ScAl intermetallic (Pm-3m), O-vacancy pair (O_i–V_Sc) | RPBE (remark: not checked against measurements) | E_f − E_f,min for O sites, Sc-rich limit bounded by zero native defect formation energy 1.11 eV | E_f − E_f,min for O sites, Al-rich limit bounded by zero native defect formation energy 0.09 eV | formation energy relative to the most stable O site, at the midpoint of the chemical potential range 0.51 eV